formula, space group, system, theory, remark, result
"Ta(110) surface carrying 26.1 adsorbed oxygen atoms per nm², with no termination before adsorption", -, "reaction O(g) → O(surface), surface unit cell of 0.92 nm²", r²SCAN+rVV10, "this method missed its lab check; a rebuilt layer, which a real surface needn't reach", mean reaction energy (from zero up to this coverage) -7.45 eV
α-cristobalite SiO2(101) with 4.9 single silanols per nm², -, "band of the Si-O stretch of OH bonded to Si (mixed with the motion of the slab's own bonds; the higher in wavenumber of 2 such; one mode per cell) at the reacting site after the step O-HfCl3* + H2O2 → O-HfCl2(OOH)* + HCl (earlier: HfCl4 binds at O-H and loses Cl as HCl), 1.6 nm² cell", rev-vdW-DF2, not checked against measurements; the product may have lower forms, "infrared intensity (per cell, field normal to the surface) 3.2 km/mol"
bixbyite In2O3, Ia-3, "Ir on In's site, charge +3, spin 3/2, on the In site with 6 O at a mean 2.18 Å, about S6 symmetry, nucleus: In with 6 O at 2.09 to 2.38 Å, 3.4 Å from the atom with the most spin, mean of 6 alike", hybrid DFT (HSE06), -, net spin on the atom (in its Voronoi cell) 0.007 electrons; net p spin on the atom (in its PAW sphere) 0.004 electrons; net d spin on the atom (in its PAW sphere) 0.004 electrons
restructured variant of non-crystalline Si3N4 carrying both NH and F, -, "one impact of a neutral 35 eV Ar atom, incident at 0° to the surface normal, trajectory 1.77 Å from H (height 0.7 Å above the top) and 1.30 Å from a top-level N, 0 K slab, depth zero at the host's highest atom and increasing inward", r²SCAN molecular dynamics, "one trajectory, not a mean; a learned potential made the glass", distance from the projectile to its nearest atom (at 1 fs) 3.04 Å; distance from the projectile to its nearest atom (at 6 fs) 2.54 Å; distance from the projectile to its nearest atom (at 11 fs) 2.15 Å; distance from the projectile to its nearest atom (at 16.3 fs) 1.87 Å; distance from the projectile to its nearest atom (at 22.1 fs) 1.88 Å; distance from the projectile to its nearest atom (at 29.1 fs) 1.66 Å
"a-Si2N2O slab carrying 1.7 NH2, 3.4 OH and 3.4 NH per nm² of surface", -, "etch step (*NH)(*O)SiF2 + HF(g) + NH3(g) → (*NH)SiF3 + *OH + NH3(g) (HF breaking the Si-O back bond, with NH3 as the proton's relay; once the site has reacted with 1 HF), reactive Si, pre-reaction bond lengths F 1.58, F 1.60, O 1.62, N 1.68 Å, 1.62 Å bond broken, 1.18 nm² supercell", r²SCAN+rVV10, "one patch of a glass that a learned potential made; one site of one small amorphous model; the surface is metastable, as it has a lower form", calculated gap of the thin slab with its surface states (before the step) 4.40 eV
hydroxylated monoclinic ZrO2 (-111) facet with 4.5 μ-OH groups per nm², -, "intact adsorbed SiHMe3, 0.75 nm⁻² coverage", r²SCAN on r²SCAN+rVV10 geometries, -, shift of the vacuum level by the adsorbate (relative to the adsorbate-free surface) -0.33 eV
Ge(100)-(2×1):H with one H per dimer atom, -, "etch step (*Ge)2(*GeH)GeH + NF2(g) → (*Ge)2(*GeH)Ge• + NHF2(g) (NF2• taking H), 1.28 nm² supercell", transition-state theory on rev-vdW-DF2//r²SCAN+rVV10, r2SCAN+rVV10 missed its lab check on barriers; semilocal DFT tends to lower or remove radicals' barriers, "log10 of the rate of crossing the barrier in s⁻¹ (from the gas at 1 Torr, per free site, 25 °C) 2.6; log10 of the rate of crossing the barrier in s⁻¹ (from the gas at 1 Torr, per free site, 250 °C) 2.6; log10 of the rate of crossing the barrier in s⁻¹ (from the gas at 1 Torr, per free site, 600 °C) 2.8; log10 of the rate constant of crossing the barrier in s⁻¹ (from the adsorbed state, 25 °C) 10.8"
a-In–Ga–Zn–O with cation ratio In:Ga:Zn = 2:1:1, -, "Ga atom (neighbours O at 1.80, 1.85, 1.89 and 1.93 Å; nearest metal In at 2.92 Å; 1.67 Å from the defect) at an O vacancy (charge +2; the missing O was bonded to 1 In and 2 Ga; nearest metals Ga at 1.7 Å, Ga at 2.2 Å, In at 2.3 Å, Zn at 3.1 Å and In at 3.3 Å)", HSE06 ΔSCF on r²SCAN geometries, "not checked against measurements; a learned potential made the glass; includes a lasting rearrangement of the glass; without the cell's charged background, about 0.2 eV higher per unit of positive charge", core-level Ga 2p binding-energy shift (relative to its element's mean in the defect-free film) 0.29 eV
"Ni on NiSi2(111), Si-terminated and precovered with 7.8 Si adatoms/nm²", -, 1.15 nm² surface supercell, rev-vdW-DF2, -, shortest bond from adsorbate Ni to surface Si 2.21 Å; shortest bond from adsorbate Ni to surface Ni 2.57 Å
bare AlN(10-10) surface, -, "C atom (in C8H24N4Ta; bonded to 3 H and N; C-N 1.48 Å; one of 6 alike) of reacted Ta(NMe2)5 (split into C8H24N4Ta (on Al and N) and C2H6N (on Al)), 0.59 nm⁻² coverage", PBEsol ΔSCF on r²SCAN+rVV10 geometries, "its lab check passed, but had no case like this; other products may be lower", "core-level C 1s binding energy (from the vacuum level of the adsorbate-free surface, calibrated to one measured line) 291.12 eV"
short-circuited capacitor of orthorhombic Pca2_1 Hf0.5Zr0.5O2(001) with ZrN(001) electrodes, -, "8 cation planes thick, ordered alloy, rock-salt ZrN strained to fit the film, abrupt single-domain model, polarization counted from cubic fluorite, polarized from bottom to top, with one O moved from the film's outermost layer into the electrode at the bottom interface, one per 53 Å², neutral cell", r²SCAN+rVV10, not checked against measurements; the defect may be spread over several sites, number of electrons that the defect gives the bottom electrode's own atoms (Bader) -0.51; number of electrons that the defect gives the top electrode's own atoms (Bader) 0.05; Bader charge of the moved O -1.33 e; depth of the moved O past the electrode's first metal plane 0.95 Å
a-InGaZnO4 (cooling rate 3 K/ps), -, "O atom (bonded to 1 In, 1 Ga and 1 Zn at 1.84 to 2.16 Å), defect-free, melt-quenched sample 6", r²SCAN with semicore states, such values missed their lab check; a learned potential made the glass, quadrupole coupling C_Q of ¹⁷O 5.40 MHz
ZrO2 (polar orthorhombic Pca2₁) doped with La on 6.25% of the cation sublattice and charge-balanced by vacancies on 1.56% of O sites, -, "-3% biaxial strain relative to the polar phase's (001) plane, lowest-energy orientation for this phase, one Zr30La2O63 SQS cell", DFT (r2SCAN), not checked against measurements, energy relative to the polar Pca21 film -53.4 meV per formula unit
hydroxylated rutile SnO2 (110) surface with terminal and bridging OH densities of 4.7 and 4.7 nm⁻² respectively, -, "reaction OH* + NH3 → NH2* + H2O (surface group's replacement), surface cell area 1.29 nm²", HSE06-D3(BJ)//r²SCAN+rVV10, not checked against measurements; other bonds change too; sensitive to the slab's thickness, reaction energy (from the separated reactants to the separated products) -0.10 eV; desorption energy of the gaseous product 0.19 eV
Zn atom inserted into amorphous SrTiO3, -, "net charge +2, mean of the cells", HSE06 on r²SCAN geometries, not checked against measurements; a learned potential made the glass, barrier to migrate 10 Å from its lowest site 1.80 eV
a-In–Ga–Zn–O with cation ratio In:Ga:Zn = 2:1:3, -, "In atom (with a share of the trapped electrons; neighbours O at 2.15, 2.19, 2.24 and 2.24 Å; nearest metal Ga at 2.66 Å; 4.97 Å from the defect) at interstitial H (charge -1; as a hydroxyl; nearest metals Zn at 2.4 Å, Ga at 2.4 Å, In at 2.6 Å, In at 2.8 Å and Zn at 3.0 Å)", DFT (r2SCAN), "not checked against measurements; a learned potential made the glass; metals trap two of the electrons, and in HSE06 such forms are almost never as stable as charge +1; without the cell's charged background, about 0.2 eV higher per unit of positive charge; with the core hole its sign may differ", initial-state In 1s binding-energy shift (relative to its element's mean in the defect-free film) 0.19 eV; initial-state In 1s binding-energy shift (relative to the same atom without the defect) -0.55 eV
Ca/Zr co-substituted wurtzite GaN with cation-site fractions of 16.7% Ca and 16.7% Zr, -, "film orientation (0001), 0% biaxial strain, single quasi-random Ga32Ca8Zr8N48 supercell, mono-domain", r²SCAN+rVV10, not checked against measurements, "piezoelectric constant e33 1.50 C/m²; piezoelectric constant e31 -0.61 C/m²; piezoelectric constant e15 -0.31 C/m²; piezoelectric constant e31,f of a clamped film -1.40 C/m²"
sapphire (Al2O3), -, "C-Mg pair (CO–MgAl), charge -1, spin 1, about C1 symmetry, nucleus: O with 4 Al at 1.85 to 1.97 Å, 2.69 Å from the atom with the most spin", r²SCAN on HSE06 geometries, in a test radical the isotropic part was over 25% off the all-electron value, isotropic ¹⁷O hyperfine coupling a -15.8 MHz; axial ¹⁷O hyperfine coupling b (A∥ = a + 2b) -3.58 MHz
rhombohedral LaAlO3, R-3c, "vacancy of Al, net spin 1 μB at charge -2 and 0 μB at charge -3", DFT (r2SCAN), one charge is never the lowest (negative U), mass-weighted displacement ΔQ between the charge states (-2/-3) 1.13 amu^½ Å; largest displacement of an atom between the charge states (-2/-3) 0.04 Å
a-InGaZnO (In:Ga:Zn = 1:1:2) with one O atom replaced by F, -, "at E_F = E_CBM, against ½F2 and ½O2", HSE06 (relaxed in HSE06), a learned potential made the glass; not checked against measurements, standard deviation over sites of the formation energy (charge +1) 0.29 eV
amorphous Na2Si2O5, -, "one triplet O2 molecule, at one cell's bottleneck, in a ring of 1 Na, 5 Si and 6 O atoms, centred 1.99 Å from the nearest atom of the undisturbed glass, closest contact O to Na 2.40 Å", r²SCAN+rVV10, a learned potential made the glass; bonds of the glass change; the search can miss sites where the gas takes an electron or reacts, length of the hop over the barrier 8.0 Å; largest net move of an atom of the glass in the hop over the barrier 0.4 Å; barrier of that single hop from its shallower side (at coarser settings) 1.11 eV; barrier of that single hop from its deeper side (at coarser settings) 1.14 eV
fluorinated anatase TiO2 (101) with 5.2 terminal F per nm² plus 5.2 bridging F per nm², -, "surface O atom (bonded to 2 Ti; 3.5 Å below the adsorbate-free surface's top heavy atom) beside intact adsorbed acetylacetone (enol), 0.86 nm⁻² coverage", r²SCAN on r²SCAN+rVV10 geometries, a bond of the surface opens, "Bader charge of O (ground state) -1.05 e; Bader charge of O (with the core hole, counting its charge) -0.69 e"
"unsupported (100) film of bct (P42/mnm) GaN, 6 cation layers thick", -, "4 H2O adsorbed per side per 35 Å², (2×1) surface unit cell, indices of the 5.5 × 5.5 × 3.2 Å bulk cell", r²SCAN+rVV10, not checked against measurements, "spacing between cation layers 1 and 2 (counted from the surface, mean of both faces) 2.734 Å; spacing between cation layers 2 and 3 (counted from the surface, mean of both faces) 2.713 Å; spacing between cation layers 3 and 4 (counted from the surface, mean of both faces) 2.723 Å"
gas-phase oxidative addition WCp2 + HF → WHCp2F, -, -, ωB97M-V//ωB97X-D3(BJ), this method missed its lab check on activation energies; strong spin-orbit coupling is left out, "activation enthalpy at 298 K (from separated reactants, triplet path) 62.6 kJ/mol"
interstitial O near the monoclinic HfO2(001)/amorphous SiO2 interface, -, "in monoclinic HfO2, 0.1 Å from interface 1, bonded to 1 O in the +2 charge state and to 2 Si in the -2 charge state", hybrid DFT (HSE06), one site in one model; the defect moves or rebonds away from this site; its depth differs with its charge; this method missed its lab check, isotropic O-17 hyperfine coupling of the atom with the most spin (charge state +2) -40.4 MHz
first transition state for Si-N bond cleavage by F⁻ in the SiCN cluster model Si(OH)3-N(CH3)SiH3 in water, -, "3 further explicit waters, etchant at 1 mol/L, associative path; at this point: Si-F forms", ωB97M-V/SMD//B3LYP-D4, -, Si-N Wiberg bond order (bond to the leaving group) 0.73; intrinsic atomic orbital charge on the central Si 1.85 e; intrinsic atomic orbital charge on the leaving N -1.02 e; Si-F Wiberg bond order (forming bond) 0.21
the aqueous oxidation of the Si-H bond of Si(CH3)3-H (a cluster model of hydrogen-rich SiC or SiCO) by HO2⁻, -, "3 further explicit waters, etchant at 1 mol/L, multistep oxidation", LC-ωPBE-D3(BJ)/SMD//B3LYP-D4, this method missed its lab check; the change with temperature is unreliable, "log10 of the Eyring rate per bond in s⁻¹ (80 °C, 1 mol/L of etchant) -8.5"
"Na-doped ZnTe (F-43m, 5.6×10²⁰ cm⁻³, 3.12% of Zn sites substituted)", -, "without spin-orbit coupling, r2SCAN+rVV10 cell size and shape kept as before doping, periodically spaced neutral dopants", DFT (r2SCAN), not checked against measurements, Fermi level below the valence band edge 0.143 eV; Fermi level below the conduction band edge 1.997 eV
aqueous [Hg(C2H8N2)2]²⁺ ion, -, "roughly tetrahedral, singlet, ligand bound by 4 amine N; ligand, in any protonation state: ethylenediamine", B3LYP-D4/C-PCM with no outer waters, -, N-H bond length of the most positive H 1.022 Å; zero-point energy 601.0 kJ/mol; coordination number of Hg 4
AlF on Rh(100), -, -, rev-vdW-DF2, -, zero-point energy change on adsorption 0.05 eV; net Bader charge on the adsorbate 1.12 e; work function change on adsorption (one adsorbate per 1.16 nm²) 0.50 eV; highest harmonic wavenumber of the adsorbate 814 cm-1
ferroelectric orthorhombic HfO2, -, "Y-vacancy pair (YHf–VO), ground-state structure at each charge state q", DFT (r2SCAN), not checked against measurements, "relaxation volume (charge +1, Fermi level at the valence band top) 5.3 Å³; relaxation volume (charge +1, Fermi level at the conduction band bottom) 7.1 Å³; slope of the formation energy with tensile biaxial strain in the (001) plane (charge +1, Fermi level at the valence band top) -57 meV/%; slope of the formation energy with tensile strain under uniaxial stress along [100] (charge +1, Fermi level at the valence band top) -37 meV/%"
"molybdenum (110) (clean starting surface, added bromine coverage 3.6 nm⁻²)", -, "recoil ejection of MoBr from the surface, outward-normal kick to the whole MoBr group incl. shared ligands, 10 Mo-Mo and 2 Br-Mo bonds to the surface, Mo 2.07 Å below the highest atom, 0.84 nm² cell, 0 K, single trajectory at 9.744 eV recoil", r²SCAN molecular dynamics, -, kinetic energy of the MoBr along the normal (at 169.7 fs) 1.07 eV; kinetic energy of the MoBr along the normal (at 229.36 fs) 0.45 eV; kinetic energy of the MoBr along the normal (at 313.36 fs) 0.22 eV